DFT results

r2SCAN on r2SCAN+rVV10 geometries predicts that the reaction Si-N + NH3 → Si-NH2 + H-N of one molecule with one Si-N bond in amorphous SiOCN network in which 11% of the atoms are hydrogen (simulation cell Si40O40N18C10H14) (at one 1.73 Å bond picked as typical, with the attacked Si bonded to 2 O, 1 N and 1 C, and the leaving N to 3 Si at angles of 116° and 118° to the bond) (remark: not checked against measurements; the glass is a bond-switching model) has an energy of the pre-reaction complex relative to the gas-phase molecule and the bare glass of -0.41 eV.